formula	space group	case	method	result
B2 ZrRu	Pm-3m, cubic	at 8 GPa	PBEsol	phonon-limited resistivity at 300 K 5.7 μΩ cm
Hf2Ga	I4/mcm, tetragonal	-	PBEsol	formation energy -0.44 eV per atom